Calculated properties

1. Ca2CdAsBi (space group Cmc21), (100) surface, 8.9 Å film: DFT-HSE06 valence band maximum below the vacuum level 3.9 eV
2. Zn2Hg2SeTe3 (space group P3m1), (11-20) facet, d_slab = 10.9 Å: DFT-HSE06 valence band maximum below the vacuum level 5.6 eV
3. Al2Mg2Se5 (space group P-3m1), nanosheet, layer count 1: DFT-r2SCAN valence band maximum below the vacuum level 5.1 eV
4. ordered GaSe0.5S0.5 (space group Pmn2_1), nanosheet, layer count 1: DFT (LDA) valence band maximum below the vacuum level 6.1 eV
5. KTlS (space group P21/m), (100) surface, 22.2 Å film: DFT-r2SCAN valence band maximum below the vacuum level 3.4 eV
6. HBiSe2O6, nanosheet: HISS (remark: doubtful) valence band maximum below the vacuum level 7.4 eV
7. Bi2O2Se (space group C2/c), (100) facet, d_slab = 4.1 Å: HISS+SOC valence band maximum below the vacuum level 5.4 eV [experimental value: Bi2O2Se (I4/mmm): ionisation energy = 5.1 eV (n-type, valence band level)]
8. AlGeP (space group P3m1), (11-20) surface, 7.8 Å film: DFT-HSE06 valence band maximum below the vacuum level 5.5 eV
9. In3AlAs4 (space group P3m1), (11-20) surface, 8.4 Å film: DFT-PBEsol valence band maximum below the vacuum level 5.2 eV
10. Al3YO6, thin (100)-oriented layer, thickness t ≈ 10 Å (ordered-cell indices), Lu substitution at the outermost Al sites: DFT-r2SCAN valence band maximum below the vacuum level 2.1 eV
11. NaBC (space group P6_3/mmc), (11-20) facet, d_slab = 5.6 Å: HISS valence band maximum below the vacuum level 3.3 eV
12. Ca2SF2 (space group P-3m1), (11-20) facet, d_slab = 9.7 Å: DFT-r2SCAN valence band maximum below the vacuum level 4.8 eV
13. BiLuO4 (space group P2_1/c), (100) facet, d_slab = 7.6 Å: TASK valence band maximum below the vacuum level 5.6 eV
14. MoTaSe4 (space group Cm), nanosheet, 2-layer slab: r2SCAN+SOC valence band maximum below the vacuum level 5.4 eV
15. Zn3BeS4 (space group I-42m), (100) facet, d_slab = 7.8 Å: DFT-PBEsol valence band maximum below the vacuum level 6.3 eV
16. ordered Sn0.25Si0.75 (space group Imm2), (010) facet, d_slab = 13.2 Å, hydrogen termination: N12-SX valence band maximum below the vacuum level 4.6 eV